First-principles data

Within r2SCAN+rVV10, P6/mmm HfB2(10-11) on Cmcm Pd3S(001) is found to have a W_sep of 3.35 J/m², a minimum interfacial distance of 2.21 Å and a Φ(HfB₂) − Φ(Pd₃S) of -0.810 eV. Within r2SCAN+rVV10, cubic LaSb (100) with a rhombohedral Y₂C (0001) overlayer, fit 2 is found to have a W_sep of 1.61 J/m², a minimum interfacial distance of 3.19 Å and a Φ(Y₂C) − Φ(LaSb) of -0.00821 eV. Fm-3m RbBr(100) on Fm-3m YN(100) was studied in r2SCAN+rVV10, where its W_sep equals 0.312 J/m², its minimum interfacial distance equals 3.29 Å and its interface dipole potential equals -1.05 eV. orthorhombic BaNb₂O₆ (010) with an orthorhombic SrCaSi (001) overlayer was studied in r2SCAN+rVV10, where its W_sep equals 1.17 J/m², its minimum interfacial distance equals 1.77 Å and its interface dipole potential equals -1.28 eV. When Ni on TiO2 is measured, the work of adhesion is 1.76 J/m² (liquid metal, sessile drop). Ni (001) on top of TiO₂ (101) (anatase structure) was studied in r2SCAN+rVV10 (remark: this method failed a lab check: a work of adhesion's change between two substrates), where its W_sep equals 1.44 J/m², its work of adhesion (capped at twice the metal surface energy) equals 1.44 J/m² and its contact angle equals 120 deg. Fm-3m LaH2(110) on Fm-3m MgO(100), fit 2 was studied in r2SCAN+rVV10 (remark: this method failed a lab check: work of separation), where its W_sep equals 0.810 J/m². chalcopyrite CuBS₂ (101) with a cubic Gd₂O₃ (110) overlayer was studied in r2SCAN+rVV10, where its W_sep equals 1.55 J/m², its minimum interfacial distance equals 1.33 Å and its interface dipole potential equals -2.26 eV. Within r2SCAN+rVV10, I-42d CdGeAs2(110) on I-42d ZnSnAs2(110) is found to have a W_sep of 1.47 J/m², a minimum interfacial distance of 2.46 Å and an interface dipole potential of -0.0316 eV.